{"formula": "PtMgLa3", "sg": "C2/m", "xc": "r2SCAN meta-GGA", "bandwidth of hyperbolic dispersion [eV]": 0.00, "average interband ε₂ between 800 and 2500 nm": 44}
{"formula": "KCuHg2Br6", "sg": "P1", "xc": "r²SCAN+rVV10", "principal component of the electric field gradient at the potassium site [×10²¹ V/m²]": 0.78, "η of the EFG at K": 0.60, "magnitude of CQ(K) [MHz]": 1.13, "highest NQR transition frequency for K [MHz]": 0.600, "principal component of the electric field gradient at the copper site [×10²¹ V/m²]": 2.37, "η of the EFG at Cu": 0.90}
{"formula": "PtPd8Sr3", "sg": "R-3m", "xc": "r2SCAN meta-GGA", "ρλ product along the least favorable axis [×10⁻¹⁶ Ω m²]": 42.6}
{"formula": "Pb2In3PaTe6", "sg": "C2/m", "xc": "r²SCAN shifted to the HSE06 gap + spin-orbit coupling", "long-wavelength refractive index": 3.97, "electronic dielectric constant": 15.7, "index of refraction n for 589 nm light": 4.75, "long-wavelength Δn": 0.116, "birefringence value (Δn) at λ = 589 nm": 0.199, "direct absorption onset at α = 1 μm⁻¹ [eV]": 1.24}
{"formula": "Y3LaS6", "sg": "P2_1/m", "xc": "r2SCAN meta-GGA", "rate of change of the band gap with pressure [meV/GPa]": -36.2, "theoretical volume deformation potential of the band gap aV [eV]": 2.69, "theoretical logarithmic volume derivative of the minimum direct bandgap [eV]": 2.69, "bulk modulus of elasticity [GPa]": 74.5}
{"formula": "formic acid (CH2O2)", "sg": "Pna2_1", "xc": "r²SCAN+rVV10", "principal component of the electric field gradient at the carbon site [×10²¹ V/m²]": 4.50, "η of the EFG at C": 0.79}
{"formula": "Sn3Ag4Sr2Ge", "sg": "P-4m2", "xc": "r2SCAN meta-GGA", "magnitude of CQ(Ge) [MHz]": 40.3, "highest NQR transition frequency for Ge [MHz]": 6.72}
{"formula": "Pd2LaCaGe4", "sg": "Amm2", "xc": "r2SCAN meta-GGA", "V/N [A^3/atom]": 20.8}
{"formula": "ordered In0.5Al0.5N", "sg": "Pmc2_1", "xc": "r2SCAN meta-GGA", "bulk modulus K [GPa]": 172}
{"formula": "Ti3ScC2S2", "sg": "P3m1", "xc": "r2SCAN meta-GGA", "Ti–C nearest-neighbor distance [Å]": 2.17, "Sc–C nearest-neighbor distance [Å]": 2.28, "Ti–S nearest-neighbor distance [Å]": 2.51}
{"formula": "copper chromate", "sg": "C2/c", "xc": "r2SCAN meta-GGA", "formation energy relative to the convex hull [meV per atom]": 51, "cohesive energy per atom [eV/atom]": 4.52, "calculated density [g/cm3]": 3.43}
{"formula": "La2Ni4ZnGe3", "sg": "P-4m2", "xc": "r2SCAN meta-GGA", "bandwidth of hyperbolic dispersion [eV]": 0.00, "average interband ε₂ between 800 and 2500 nm": 31}
{"formula": "Al2Ni4Ti3", "sg": "P-3m1", "xc": "r2SCAN meta-GGA", "perceptual lightness L*": 76, "a* coordinate in CIELAB color space": -1, "colour coordinate b*": -3, "C* (CIELAB color)": 3}
{"formula": "Zn5Cu4Ta", "sg": "P4/mmm", "xc": "r2SCAN meta-GGA", "small-sphere absorption in water over the 400–700 nm range [μm²/μm³]": 22, "small-sphere absorption in water over the 700–1350 nm range [μm²/μm³]": 2.5}
{"formula": "MnCu2Tl2S4", "sg": "C2/m", "xc": "r2SCAN meta-GGA", "V/N [A^3/atom]": 20.5}
{"formula": "Ca6N3I2Cl", "sg": "P-3m1", "xc": "r2SCAN meta-GGA", "N 2p electron count per atom (filled states)": 4.9, "N 2p-band center vs. VBM (occupied states) [eV]": -0.43, "I 5p electron count per atom (filled states)": 5.7, "I 5p-band center vs. VBM (occupied states) [eV]": -2.97, "Cl 3p electron count per atom (filled states)": 5.8, "Cl 3p-band center vs. VBM (occupied states) [eV]": -4.76}
{"formula": "C12H14Cl4N2O2U", "sg": "P-1", "xc": "r²SCAN+rVV10 shifted to the HSE06 gap", "long-wavelength refractive index": 1.73, "electronic dielectric constant": 3.00, "index of refraction n for 589 nm light": 1.76, "long-wavelength Δn": 0.216, "birefringence value (Δn) at λ = 589 nm": 0.238, "Abbe coefficient": 32}
{"formula": "Y2PdSn3", "sg": "Cm", "xc": "r2SCAN meta-GGA", "avg. Bader vol. (Y) [Å^3]": 17.5, "avg. Bader vol. (Pd) [Å^3]": 24.4, "avg. Bader vol. (Sn) [Å^3]": 28.6}
{"formula": "ReCuCl6", "sg": "C2/m", "xc": "r²SCAN+rVV10", "magnitude of CQ(Re) [MHz]": 481, "highest NQR transition frequency for Re [MHz]": 129}
{"formula": "RhTi3", "sg": "Immm", "xc": "r2SCAN meta-GGA", "unscreened free-carrier plasma energy ħω_p [eV]": 3.71, "minimum Drude plasma frequency over polarization directions [eV]": 2.76, "energy of the lowest-lying plasmon [eV]": 9.69, "LSPR quality factor −ε′/ε″ (λ = 633 nm)": 0.24, "solar absorptance αs (opaque) [%]": 38, "visible light transmittance of a 10 nm film [%]": 21}
{"formula": "ordered VW1.5Mo0.5", "sg": "C2/m", "xc": "r2SCAN meta-GGA", "imaginary dielectric function ε2 (interband only) at 3 eV": 22, "imaginary dielectric function ε2 (interband only) at 5 eV": 20}
{"formula": "In3Zn2Ca3", "sg": "Cmcm", "xc": "r2SCAN meta-GGA", "reflectivity (450 nm) [%]": 51, "reflectivity (550 nm) [%]": 61, "reflectivity (633 nm) [%]": 63, "reflectivity (650 nm) [%]": 64}
{"formula": "Be4H7Br", "sg": "Pmn21", "xc": "r²SCAN shifted to the HSE06 gap", "direct absorption onset at α = 1 μm⁻¹ [eV]": 6.58, "theoretical energy difference ΔE (absorption onset minus band gap) [eV]": 0.15, "direct absorption onset at α = 10 μm⁻¹ [eV]": 6.90, "linear absorption coefficient (direct transitions, 589 nm) [per μm]": 0.00, "maximum theoretical PV efficiency for a 0.5-micrometer-thick absorber (direct absorption only) [%]": 0.0}
{"formula": "Al4Pt3RuLa2", "sg": "P-4m2", "xc": "r2SCAN meta-GGA", "magnitude of CQ(Ru) [MHz]": 101, "highest NQR transition frequency for Ru [MHz]": 30.2}